Computed values

According to r2SCAN, trigonal Ti3Ta3CN2 in No. 156 has a mean density of states in a window of roughly ±0.2 eV centred on EF of 0.455 states/eV per atom.
According to LDA (VWN), 1T-VSe2 in P-3m1 (+2% uniaxial strain along [0001]) has a mean density of states in a window of roughly ±0.2 eV centred on EF of 0.728 states/eV per atom, an average electron speed at the Fermi level of 2.867 10⁵ m/s, a spin polarisation of the electronic states near the Fermi level of -0.03 % and a highest spin magnetic moment among all atomic sites of 0.443 Bohr magnetons.
At the SCAN+rVV10 level, cubic Mg-Pt-Pd-Al compound MgPtPdAl in No. 216 shows a mean density of states in a window of roughly ±0.2 eV centred on EF of 0.365 states/eV per atom and an average electron speed at the Fermi level of 8.882 10⁵ m/s.
According to PBEsol, trigonal Ni-Au-Pb compound NiAuPb2 in No. 164 (-2.4% biaxial strain in the (10-10) plane) has a mean density of states in a window of roughly ±0.2 eV centred on EF of 0.533 states/eV per atom, an average electron speed at the Fermi level of 7.212 10⁵ m/s and an average in-plane normal stress (+ tensile, − compressive) of -3.002 GPa.
According to HSE06, cubic Mn-Fe-Al compound MnFe2Al in No. 225 (remark: not the ground state) has a mean density of states in a window of roughly ±0.2 eV centred on EF of 0.625 states/eV per atom, a spin polarisation of the electronic states near the Fermi level of -63.92 % and a highest spin magnetic moment among all atomic sites of 4.000 Bohr magnetons.
According to r2SCAN, orthorhombic Ti-Mo-Au compound Ti2MoAu in No. 40 (remark: doubtful: the average over energy may be far from the value at the Fermi level itself, and can even change the other way) has a mean density of states in a window of roughly ±0.2 eV centred on EF of 0.704 states/eV per atom.
According to AM05, tetragonal zirconium tin telluride (ZrSnTe) in No. 129 (remark: doubtful) has a mean density of states in a window of roughly ±0.2 eV centred on EF of 0.212 states/eV per atom.
According to HSE06, TiPtAu in I4mm has a mean density of states in a window of roughly ±0.2 eV centred on EF of 0.299 states/eV per atom and an average electron speed at the Fermi level of 5.773 10⁵ m/s.
According to HSE06, B2 AlRh has a mean density of states in a window of roughly ±0.2 eV centred on EF of 0.169 states/eV per atom and an average electron speed at the Fermi level of 7.037 10⁵ m/s.
At the BEEF-vdW level, rhombohedral Ba-Rh-Au compound BaRhAu2 in No. 166 shows a mean density of states in a window of roughly ±0.2 eV centred on EF of 0.634 states/eV per atom and an average electron speed at the Fermi level of 4.446 10⁵ m/s.
According to LAK, cubic Cu3AsS4 in No. 215 (+2% uniaxial strain along [110], other dimensions held) has a mean density of states in a window of roughly ±0.2 eV centred on EF of 0.288 states/eV per atom.
According to BEEF-vdW, orthorhombic strontium palladium oxide (Sr2Pd3O5) in No. 65 has a mean density of states in a window of roughly ±0.2 eV centred on EF of 0.714 states/eV per atom.
At the PBEsol level, cubic Mn-Co compound MnCo in No. 221 shows a mean density of states in a window of roughly ±0.2 eV centred on EF of 0.899 states/eV per atom, an average electron speed at the Fermi level of 3.184 10⁵ m/s, a spin polarisation of the electronic states near the Fermi level of 81.74 % and a highest spin magnetic moment among all atomic sites of 2.715 Bohr magnetons.
According to PBEsol+SOC, tetragonal Rh-Co-Zn compound RhCo3Zn4 in No. 123 (on the lattice of RhPt3Zn4) has a mean density of states in a window of roughly ±0.2 eV centred on EF of 1.479 states/eV per atom, a highest spin magnetic moment among all atomic sites of 1.176 Bohr magnetons and a magnitude of the largest atomic orbital magnetic moment of 0.149 Bohr magnetons.
According to r2SCAN, trigonal Al2Ga2N3P in No. 156 (+2.4% uniaxial strain along [1-100]) has a mean density of states in a window of roughly ±0.2 eV centred on EF of 0.034 states/eV per atom, a total energy per atom referenced to zero strain of 5.238 meV atom⁻¹ and a σ (uniaxial, tension positive) of 5.525 GPa.
According to PBEsol, tetragonal Mg-Cd compound MgCd in No. 123 has a mean density of states in a window of roughly ±0.2 eV centred on EF of 0.336 states/eV per atom, an orientationally averaged unscreened plasma frequency of 8.870 eV, an ωp (basal plane) of 8.591 eV, an unscreened plasma frequency along c of 9.405 eV, a direction-averaged ρλ of 8.814 10⁻¹⁶ Ω m² and a product of resistivity and electron mean free path in the ab plane of 9.353 10⁻¹⁶ Ω m².